Compound & Symmetry & Case & Functional & Remark & Result \\
\hline
Al1 Cu2 O4 Sc1 & C2/m & +1.5% biaxial strain in the (001) plane & SevenNet-l3i5 (machine-learned potential) & - & energy relative to the unstrained cell 4.600 meV/atom; mean in-plane stress, positive in tension 4.208 GPa \\
Pb1 Se2 Ta1 & P6̄m2 & -3% uniaxial strain along [11-20] & GGA-PBEsol & doubtful & energy relative to the unstrained cell 8.329 meV/atom \\
Al1 Ga1 In2 N4 & I4̄ & +3% biaxial strain in the (001) plane & SevenNet-0+D3(BJ) (machine-learned potential) & - & energy relative to the unstrained cell 12.29 meV/atom; mean in-plane stress, positive in tension 4.875 GPa \\
Ge1 Si2 & P3m1 & -1.6% biaxial strain in the (11-20) plane & GFN1-xTB (tight binding) & - & energy relative to the unstrained cell 5.851 meV/atom; mean in-plane stress, positive in tension -2.586 GPa \\
Mo1 Se2 & - & sheet, -2.4% uniaxial strain in its plane, at right angles to a shortest lattice vector & Stillinger-Weber (force field) & - & energy relative to the unstrained cell 5.997 meV/atom; uniaxial stress, positive in tension -2.537 N/m \\
Co1 Ni2 Pt1 Si4 & Pm & +1.2% biaxial strain in the (001) plane & SevenNet-0 (machine-learned potential) & - & energy relative to the unstrained cell 2.150 meV/atom; mean in-plane stress, positive in tension 2.200 GPa \\
GaAlB3N5 & R3m & +1.5% biaxial strain in the (11-20) plane, other dimensions held & PET-OMat-S (machine-learned potential) & - & energy relative to the unstrained cell 6.968 meV/atom; mean in-plane stress, positive in tension 9.123 GPa \\
C4 Nb1 Ti3 & R3̄m & +2% biaxial strain in the (0001) plane, other dimensions held & MACE-MPA-0 (machine-learned potential) & - & energy relative to the unstrained cell 16.58 meV/atom; mean in-plane stress, positive in tension 11.99 GPa \\
Ba1 O6 Sr1 Ti2 & P4mm & +1.6% uniaxial strain along [110] & rigid-ion Morse (force field) & doubtful & energy relative to the unstrained cell 2.336 meV/atom; uniaxial stress, positive in tension 3.716 GPa \\
Hf2 O8 Si1 Sn1 & I4̄m2 & -1.5% biaxial strain in the (001) plane & GGA-PBE & - & energy relative to the unstrained cell 6.295 meV/atom; mean in-plane stress, positive in tension -5.360 GPa \\
Ge1 O6 Si2 & C2 & +1.6% biaxial strain in the (010) plane, other dimensions held & rigid-ion Morse (force field) & - & energy relative to the unstrained cell 1.889 meV/atom; mean in-plane stress, positive in tension 1.348 GPa \\
Hf1 N6 Zr5 & P6̄m2 & +3.6% biaxial strain in the (10-10) plane, other dimensions held & PET-MAD-S 1.6 (machine-learned potential) & - & energy relative to the unstrained cell 54.08 meV/atom; mean in-plane stress, positive in tension 18.30 GPa \\
NiAs-type MnSb & - & +1% biaxial strain in the (0001) plane & SevenNet-0 (machine-learned potential) & - & energy relative to the unstrained cell 1.245 meV/atom; mean in-plane stress, positive in tension 0.983 GPa \\
As1 Ga1 In1 P1 & R3m & +3.6% biaxial strain in the (0001) plane, other dimensions held & r²SCAN & - & energy relative to the unstrained cell 30.26 meV/atom; mean in-plane stress, positive in tension 5.096 GPa \\
W6AlSiC4 & P-6m2 & -1% uniaxial strain along [1-100] & MACE-MPA-0 (machine-learned potential) & - & energy relative to the unstrained cell 0.919 meV/atom; uniaxial stress, positive in tension -2.481 GPa \\
Ba1 Bi2 Ca1 Ga2 & P2/m & -1.2% uniaxial strain along [100] & PET-MAD-S 1.6 (machine-learned potential) & - & energy relative to the unstrained cell 0.616 meV/atom; uniaxial stress, positive in tension -0.523 GPa \\
In2Ga3As5 & R3m & -1% biaxial strain in the (0001) plane & GFN1-xTB (tight binding) & - & energy relative to the unstrained cell 1.571 meV/atom; mean in-plane stress, positive in tension -1.032 GPa \\
Ga1 In2 N5 Sc2 & R3m & +1% biaxial strain in the (0001) plane & GGA-PBEsol & - & energy relative to the unstrained cell 3.057 meV/atom; mean in-plane stress, positive in tension 4.338 GPa \\
Pb4 S1 Se1 Te2 & Pmm2 & +1.6% biaxial strain in the (001) plane & PET-MAD-S 1.6 (machine-learned potential) & - & energy relative to the unstrained cell 3.738 meV/atom; mean in-plane stress, positive in tension 1.168 GPa \\
InGaAl2N4 & P-42m & +1% uniaxial strain along [100] & GGA-PBE & - & energy relative to the unstrained cell 0.560 meV/atom; uniaxial stress, positive in tension 1.549 GPa \\
C1 S1 Ta2 & Amm2 & +2.4% biaxial strain in the (001) plane & MACE-MPA-0 (machine-learned potential) & - & energy relative to the unstrained cell 9.387 meV/atom; mean in-plane stress, positive in tension 4.157 GPa \\
GaBP2 & P3m1 & +1% biaxial strain in the (0001) plane & SevenNet-0 (machine-learned potential) & - & energy relative to the unstrained cell 1.714 meV/atom; mean in-plane stress, positive in tension 1.753 GPa \\
Cd1 Te2 Zn1 & R3m & +1.12% shear strain between [1-100] and [11-20] & bond-order (force field) & - & energy relative to the unstrained cell 0.274 meV/atom; shear stress 0.244 GPa \\
Au1 Cu1 Sn2 & P3̄m1 & +1.5% uniaxial strain along [0001] & PET-OMAD-S (machine-learned potential) & - & energy relative to the unstrained cell 1.599 meV/atom; uniaxial stress, positive in tension 1.610 GPa \\
CdI2-type MgI₂ & - & +1.2% biaxial strain in the (0001) plane & CHGNet 0.3.0+D3(BJ) (machine-learned potential) & - & energy relative to the unstrained cell 0.899 meV/atom; mean in-plane stress, positive in tension 0.365 GPa \\
4H-ZnS & - & +1.6% biaxial strain in the (10-10) plane, other dimensions held & PET-OMat-S+D3(BJ) (machine-learned potential) & - & energy relative to the unstrained cell 5.211 meV/atom; mean in-plane stress, positive in tension 2.628 GPa \\
Te1 Zn1 & - & +2% biaxial strain in the (001) plane & GGA-PBE & - & energy relative to the unstrained cell 4.350 meV/atom; mean in-plane stress, positive in tension 1.149 GPa \\
VCoSi & Pnma & -0.5% biaxial strain in the (001) plane & PET-OMAD-S (machine-learned potential) & - & energy relative to the unstrained cell 0.704 meV/atom; mean in-plane stress, positive in tension -1.942 GPa \\
Bi1 O3 Ru1 & R3c & -1.2% biaxial strain in the (0001) plane & PET-OMAD-S (machine-learned potential) & - & energy relative to the unstrained cell 3.642 meV/atom; mean in-plane stress, positive in tension -4.137 GPa \\
Zn2GeSiN4 & P21 & -0.5% biaxial strain in the (001) plane & GGA-PBE & - & energy relative to the unstrained cell 0.620 meV/atom; mean in-plane stress, positive in tension -1.778 GPa \\
Li1 Sb1 Te2 & P3̄m1 & -2% uniaxial strain along [0001] & r²SCAN & - & energy relative to the unstrained cell 1.247 meV/atom; uniaxial stress, positive in tension -0.827 GPa \\
wurtzite CdSe & P63mc & +1.6% biaxial strain in the (0001) plane, other dimensions held & bond-order (force field) & - & energy relative to the unstrained cell 5.241 meV/atom; mean in-plane stress, positive in tension 1.834 GPa \\